Calculated properties

According to HSE06, C$_{20}$H$_{14}$MnO$_{10}$ [P$\bar{1}$] has a calculated band gap of 2.4 eV.

At the PBEsol level, the Cu-Ag-In compound Cu$_{2}$AgIn$_{4}$ [R$\bar{3}$m] shows a wavenumber of the lowest-lying optical phonon at the Brillouin zone centre (negative if imaginary) of 62.53 cm^-1.

At the LDA level, Ru7Co [P-6m2] shows an electronic DOS in a window of about ±0.2 eV centered on the Fermi energy of 0.911 states/eV per atom, an electron spin polarization in an energy window around E$_{F}$ of -0.34 % and a highest spin moment of any atom of 0.969 μ_B.

According to MS-B86bl, In2B2N3P [R3m] (remark: doubtful: the average over energy may be far from the value at the Fermi level itself, and can even change the other way) has an electronic DOS in a window of about ±0.2 eV centered on the Fermi energy of 0.218 states/eV per atom.